HSE run on SiO2/Si3N4 interface, N atom (bonded to 3 Si at 1.72 to 1.79 Å; 3.2 Å from the defect's centre; 0.9 Å into the amorphous SiO2 from the interface) at an N vacancy with added Cl (charge +2; 1.9 Å into the amorphous SiO2 from the interface) in a stack (remark: one small model of the interface; atoms move off their sites) finished: intrinsic-atomic-orbital (IAO) charge of N (ground state) = -1.11 e